- reaction WH2Cp2(g) + 13 O2(g) → W(s) + 10 CO2(g) + 6 H2O(g): ωB97M(2) with measured sublimation enthalpies (remark: the same calculation in ωB97M-V missed its lab check) reaction enthalpy ΔH at T = 298 K -57.05 eV
- reaction Ru(dmpd)2(g) + 1/2 CH3OH(g) → Ru(s) + 2 Hdmpd(g) + 1/2 CO(g), Hdmpd: 2,4-dimethyl-1,3-pentadiene, dmpd: 2,4-dimethylpentadienyl: CCSD(T) with measured sublimation enthalpies reaction enthalpy ΔH at T = 298 K -0.47 eV
- reaction IrCp(CO)2(g) + 11/4 O3(g) → Ir(s) + 3/4 CpH(g) + 5/4 CO2(g) + 2 CO(g) + 11/4 O2(g) + 1/4 H2O(g): ωB97M(2) with measured sublimation enthalpies (remark: the same calculation in ωB97M-V missed its lab check) reaction enthalpy ΔH at T = 298 K -9.50 eV
- reaction Ti(N(CH3)2)4(g) + Si2H6(g) → TiSi2(s) + 2 HN(CH3)2(g) + 2 CH3NCH2(g) + 3 H2(g): ωB97M-V with measured sublimation enthalpies and rev-vdW-DF2's formation energy of the solid (remark: this method missed its lab check) reaction enthalpy ΔH at T = 298 K 1.00 eV
- reaction 1/3 [CuCl]3(g) + 1/2 CH3CH2OH(g) → Cu(s) + 1/2 CH3CHO(g) + HCl(g): CCSD(T) with measured sublimation enthalpies reaction enthalpy ΔH at T = 298 K 0.47 eV
- the reaction 1/2 [RhCl(PF3)2]2(g) + 1/4 [AlH(CH3)2]2(g) → Rh(s) + 1/2 Al(CH3)Cl2(g) + 2 PF3(g) + 1/2 CH4(g): ωB97M(2) with measured sublimation enthalpies (remark: the same calculation in ωB97M-V missed its lab check) reaction enthalpy ΔH at T = 298 K -0.08 eV
- gas-to-solid reaction forming one MoSi2(s) from MoBr4(g) and 12 SiH2Cl2(g), with 8 SiHCl3(g), 2 SiBr2(g) and 8 H2(g) as by-products: ωB97M-V with measured sublimation enthalpies and rev-vdW-DF2's formation energy of the solid (remark: this method missed its lab check) reaction enthalpy ΔH at T = 298 K -2.55 eV
- reaction Co(EtCp)2(g) + 28 H2O(g) → Co(s) + 14 CO2(g) + 37 H2(g): ωB97M-V with measured sublimation enthalpies (remark: this method missed its lab check) reaction enthalpy ΔH at T = 298 K 11.70 eV
- reaction 5 Ti(N(CH3)2)2Cl2(g) + 19 SiH2Cl2(g) → Ti5Si3(s) + 16 SiHCl3(g) + 10 CH3NCH2(g) + 16 H2(g): CCSD(T) with measured sublimation enthalpies and rev-vdW-DF2's formation energy of the solid reaction enthalpy ΔH at T = 298 K 12.64 eV